DFT-r2SCAN run on ZrTa₂AlC₂ (zirconium tantalum aluminum carbide) [P6₃/mmc, #194] finished: barycentre of the filled part of the C 2p band referenced to the Fermi energy = -4.21 eV
r²SCAN+rVV10 run on silver bismuth telluride [R-3m, #166] finished: barycentre of the filled part of the Te 5s band referenced to the Fermi energy = -11.22 eV, Te 5p electron count per atom (filled states) = 4.5, barycentre of the filled part of the Te 5p band referenced to the Fermi energy = -2.83 eV
r²SCAN+rVV10 run on GaMo₃Te₃ (gallium molybdenum telluride) [P6₃/m, #176] finished: barycentre of the filled part of the Te 5s band referenced to the Fermi energy = -12.03 eV, Te 5p electron count per atom (filled states) = 4.3, barycentre of the filled part of the Te 5p band referenced to the Fermi energy = -3.58 eV
DFT-r2SCAN run on Y₂Ru₂CP₂ [C2/m, #12] finished: barycentre of the filled part of the P 3p band referenced to the Fermi energy = -4.68 eV
r²SCAN+rVV10 run on La₄RhAsTe₂ [P2/m, #10] finished: barycentre of the filled part of the As 4s band referenced to the Fermi energy = -10.52 eV, As 4p electron count per atom (filled states) = 3.8, barycentre of the filled part of the As 4p band referenced to the Fermi energy = -2.53 eV, Te 5s electron count per atom (filled states) = 1.6, barycentre of the filled part of the Te 5s band referenced to the Fermi energy = -11.72 eV, Te 5p electron count per atom (filled states) = 4.5
DFT-r2SCAN run on Ta2GaSb3 [P-4m2] finished: barycentre of the filled part of the Sb 5s band referenced to the Fermi energy = -10.22 eV, Sb 5p electron count per atom (filled states) = 3.3, barycentre of the filled part of the Sb 5p band referenced to the Fermi energy = -4.03 eV
r²SCAN+rVV10 run on LiMnUSe₄ (lithium manganese uranium selenide) [Imma, #74] finished: barycentre of the filled part of the Se 4p band referenced to the Fermi energy = -2.72 eV
DFT-r2SCAN run on TiTaSi₂As₂ [P4mm, #99] finished: barycentre of the filled part of the As 4s band referenced to the Fermi energy = -11.10 eV, As 4p electron count per atom (filled states) = 3.5, barycentre of the filled part of the As 4p band referenced to the Fermi energy = -3.41 eV
DFT-r2SCAN run on TaV₂InC₂ (tantalum vanadium indium carbide) [P6₃/mmc, #194] finished: barycentre of the filled part of the In 5p band referenced to the Fermi energy = -3.56 eV, C 2p electron count per atom (filled states) = 3.3, barycentre of the filled part of the C 2p band referenced to the Fermi energy = -4.75 eV
r²SCAN+rVV10 run on Zn2InSb2 [I4/mmm] finished: barycentre of the filled part of the Sb 5s band referenced to the Fermi energy = -9.16 eV, Sb 5p electron count per atom (filled states) = 3.9, barycentre of the filled part of the Sb 5p band referenced to the Fermi energy = -2.79 eV
DFT-r2SCAN run on LaMnAs₂ (lanthanum manganese arsenide) [P4/nmm, #129] finished: barycentre of the filled part of the As 4s band referenced to the Fermi energy = -11.09 eV, As 4p electron count per atom (filled states) = 3.7, barycentre of the filled part of the As 4p band referenced to the Fermi energy = -3.19 eV
DFT-r2SCAN run on CuSnVS₄ (copper tin vanadium sulfide) [Imma, #74] finished: barycentre of the filled part of the V 3d band referenced to the Fermi energy = -1.93 eV, S 3p electron count per atom (filled states) = 4.7, barycentre of the filled part of the S 3p band referenced to the Fermi energy = -3.48 eV
DFT-r2SCAN run on Ag₅BiSe₅ (silver bismuth selenide) [C2/m, #12] finished: barycentre of the filled part of the Se 4p band referenced to the Fermi energy = -3.01 eV
DFT-r2SCAN run on NaEuPt₂P₂ (sodium europium platinum phosphide) [P6₃/mmc, #194] finished: barycentre of the filled part of the P 3p band referenced to the Fermi energy = -3.76 eV
r²SCAN+rVV10 run on ScHfTe₄ (scandium hafnium telluride) [P2/m, #10] finished: barycentre of the filled part of the Te 5p band referenced to the Fermi energy = -2.01 eV
r²SCAN+rVV10 run on Tl₂AgSn₃S₈ (thallium silver tin sulfide) [R3m, #160] finished: barycentre of the filled part of the Sn 5s band referenced to the Fermi energy = -8.60 eV, Sn 5p electron count per atom (filled states) = 2.0, S 3p electron count per atom (filled states) = 4.6, barycentre of the filled part of the S 3p band referenced to the Fermi energy = -2.96 eV